Simulation summary

With transition-state theory on r²SCAN+rVV10, we obtain for the reaction [C5H7O2]* + MoOF4 → F* + [C5H7O2]MoOF3 at a full inhibitor layer of acetylacetone (enol) (bound by Hacac + NH2* → C5H7O2* + NH3; 3.4 per nm²) on amorphous Si3N4 with 4.3 NH2 and 4.3 NH per nm² (1.16 nm² cell, gas at 10 Pa) (remark: not checked against measurements; its edge-sharing tetrahedra may be unusually reactive; one patch of a glass that a learned potential made; the slab has a lower form; with estimated vibrations) a log10 of the prefactor of the reaction from the adsorbed state in s⁻¹ at 400 °C of 13.2 and a log10 of the rate constant from the adsorbed state in s⁻¹ at 400 °C of -11.0.